monoclinic La$_2$Si$_2$O$_7$ [P2$_1$/m], ε$_{biax}$ = +1% in the (001) plane
functional: PBEsol
directionally averaged hole effective mass (harmonic mean): 1.923 m0
strain energy E$_s$: 1.624 meV per atom
mean in-plane normal stress in the tension-positive convention: 1.784 GPa